Simulation summary

With PBEsol + Boltzmann transport with a constant mean free path, we obtain for hexagonal close-packed ruthenium (r2SCAN structure) (remark: the same calculation in r2SCAN missed its lab check) a low-field Hall coefficient R_0 for H ∥ a at T = 295 K of 0.352 ×10⁻¹⁰ m³/C, an ordinary Hall resistivity per unit field ρ_H/B at 295 K for weak B along c (negative for electron-like conduction) of 0.046 ×10⁻¹⁰ m³/C and an ordinary Hall coefficient R_0 in the weak-field limit at 295 K, averaged over directions (negative for electron-like carriers) of 0.250 ×10⁻¹⁰ m³/C. Calculations on the CH4 adsorption complex on clean W(110) (coverage 0.88 per nm², intact) with vdW-DF2 (remark: the same calculation in r2SCAN+rVV10 missed its lab check) yield an energy of adsorption, negative when adsorption is favorable of -0.12 eV.